Simulation summary

Q: What does DFT-r2SCAN give for CrWCo$_{10}$ intermetallic [Cm] (remark: doubtful)?
A: The net magnetic moment μ is 1.05 μ_B/atom.